Calculated properties

Q: What does r2SCAN+rVV10 give for the ligand transfer F* + BCl3 → Cl* + BFCl2, which hands Cl to a top Al atom (originally bonded to 5 F) on α-AlF3(11-20) slab (simulation cell with a 1.39 nm² cross-section parallel to the surface)?
A: The r(Cl-Al) at the TS, bond formed is 2.16 Å, the r(B-F) at the TS, bond formed is 1.35 Å, the B-Cl separation at the saddle point (bond broken in the reaction) is 2.48 Å, the F-Al separation at the saddle point (bond broken in the reaction) is 2.54 Å and the minimum possible magnitude of the TS imaginary frequency is 131 1/cm.